First-principles data

We ran DFT-PBEsol on NaLiTaNbO6 (C2) and found that its mean atomic volume is 12.9 Å³/atom.

We ran DFT-r2SCAN on Al4AsN3 (No. 221) and found that its mean atomic volume is 10.9 Å³/atom.

We ran DFT (LDA) on B2 IrAl (No. 221) and found that its mean atomic volume is 13.2 Å³/atom.

When Zn3Al2Si3N8 (No. 6) is calculated with DFT (LDA), the mean atomic volume is 10.1 Å³/atom.